Sc2PuBr6 (space group C2/m) / r2SCAN+rVV10 / electron band mass 11.00 m0
CaMg2ZnF8 (space group Cmmm) / r2SCAN meta-GGA / electron band mass 0.57 m0
TlRuO3 (space group R-3) / r2SCAN+rVV10 / electron band mass 5.50 m0
Cs2AgZn(SCN)5 (space group Pmn21) / r2SCAN meta-GGA / electron band mass 1.70 m0
CaZnAsBr (space group R-3m) / r2SCAN+rVV10 / electron band mass 0.17 m0
monoclinic Sr2SiO4 / r2SCAN meta-GGA / electron band mass 0.45 m0
Ho2UN4 (space group Pbam) / r2SCAN meta-GGA / electron band mass 3.20 m0
YAg(SO4)2 (space group P21/m) / r2SCAN meta-GGA / electron band mass 0.64 m0
Na2LiI2Br (space group Cmc21) / r2SCAN+rVV10 / electron band mass 0.32 m0
CsK2AlO3 (space group C2/m) / r2SCAN meta-GGA / electron band mass 0.44 m0
ordered Ga0.5Al0.5S (space group C2/c) / r2SCAN+rVV10 / electron band mass 0.52 m0
KPb2TiBr8 (space group P-1) / r2SCAN+U+rVV10 / electron band mass 4.60 m0
YAgCdF6 (space group P42nm) / r2SCAN meta-GGA / electron band mass 0.57 m0
Na5LuW4O16 (space group I41/a) / r2SCAN meta-GGA / electron band mass 4.10 m0
C20H17NO (space group P-1) / r2SCAN+rVV10 / electron band mass 6.90 m0
Ni2GaSeS2 (space group P1) / r2SCAN meta-GGA / electron band mass 2.90 m0